Within rev-vdW-DF2//r2SCAN+rVV10, the reaction [C4H9S]* + GaCl3 → Cl* + [C4H9S]GaCl2 at a full inhibitor layer of butanethiol (bound by BuSH → C4H9S* + ½ H2; 5.6 per nm²), less one molecule per cell, on clean (100) surface of TiN (1.78 nm² cell) (remark: not checked against measurements; from a constrained structure, not a true saddle; the reference layer relaxed to a lower form; the top may be a constrained point on the way into the layer) is found to have a ΔE‡ relative to the separated reactants of 0.16 eV. Within r2SCAN+rVV10, the reaction Hf(NMe2)4 → C8H23HfN4* + H* (by C-H scission; Hf(NMe2)4 = tetrakis(dimethylamido)hafnium) at a full inhibitor layer of p-toluidine (bound by toluidine → C7H8N* + ½ H2; 1.9 per nm²), less one molecule per cell, on Ru(0001) (clean surface) (1.57 nm² cell) (remark: not checked against measurements) is found to have a ΔE‡ relative to the separated reactants of -2.12 eV, an activation barrier from the adsorbed state of 0.29 eV, an increase in TS energy caused by the inhibitor, relative to the uninhibited surface, each at its best site of 1.45 eV and a ΔE$_{rxn}$ (separated reactants → adsorbed products) of -2.92 eV. The reaction Y(MeCp)3 → C18H20Y* + H* (by C-H scission; Y(MeCp)3 = tris(methylcyclopentadienyl)yttrium) at a full inhibitor layer of (dimethylamino)trimethylsilane (bound by SiMe3(NMe2) → SiC5H14N* + ½ H2; 2.0 per nm²), less one molecule per cell, on W(110) (clean surface) (1.48 nm² cell) was studied in rev-vdW-DF2//r2SCAN+rVV10 (remark: not checked against measurements), where its ΔE‡ relative to the separated reactants equals -1.11 eV, its activation barrier from the adsorbed state equals 1.12 eV, its increase in TS energy caused by the inhibitor, relative to the uninhibited surface, each at its best site equals 2.10 eV and its ΔE$_{rxn}$ (separated reactants → adsorbed products) equals -2.27 eV. Within ωB97M-V//r2SCAN+rVV10, the reaction O-H* + MoO2Cl2 → O-MoO2Cl* + HCl at a full inhibitor layer of (dimethylamino)trimethylsilane (bound by SiMe3(NMe2) + H* → SiC3H9* + C2H7N; 3.1 per nm²) on hydroxylated monoclinic HfO$_{2}$($\bar{1}$11) surface with 2.3 terminal and 2.3 bridging OH groups per nm² (1.31 nm² cell) (remark: not checked against measurements; from a constrained structure, not a true saddle; the products lie above the transition state) is found to have a ΔE‡ relative to the separated reactants of 0.91 eV and an increase in TS energy caused by the inhibitor, relative to the uninhibited surface, each at its best site of 2.65 eV. The reaction O-H* + Al(iBu)3 → O-Al(iBu)2* + isobutane (Al(iBu)3 = triisobutylaluminium) at a full inhibitor layer of (dimethylamino)trimethylsilane (bound by SiMe3(NMe2) + H* → SiC3H9* + C2H7N; 0.7 per nm²) on methyl-functionalized amorphous SiO$_{2}$ (model of SiOCH) with 2.8 Si-CH$_{3}$/nm² and 1.4 OH/nm² (1.45 nm² cell) was studied in optB88-vdW//r2SCAN+rVV10 (remark: not checked against measurements; one patch of a glass that a learned potential made; the slab may have a lower form), where its ΔE‡ relative to the separated reactants equals 0.35 eV, its activation barrier from the adsorbed state equals 1.56 eV, its increase in TS energy caused by the inhibitor, relative to the uninhibited surface, each at its best site equals 1.60 eV, its ΔE$_{rxn}$ (separated reactants → adsorbed products) equals -2.13 eV and its reaction energy from the separated reactants to the separated products equals -1.63 eV. The reaction HfCp(NMe2)3 → Hf(C5H5)(NMe2)2* + NMe2* (HfCp(NMe2)3 = (cyclopentadienyl)tris(dimethylamido)hafnium) on bare Cu(100) (1.01 nm² cell) was studied in rev-vdW-DF2//r2SCAN+rVV10 (remark: r2SCAN+rVV10 missed its lab check on barriers; crowded by its periodic images), where its ΔE‡ relative to the separated reactants equals -0.48 eV.